First-principles data

[r²SCAN] Sc2Ti6N (P-3m1, #164): mass per unit volume = 4.185 g/cm3, average nearest-neighbor distance = 2.270 Å, cell length a = 6.125 Å, lattice parameter c = 4.777 Å, avg. NN distance at the Sc site (12 neighbors) = 3.041 Å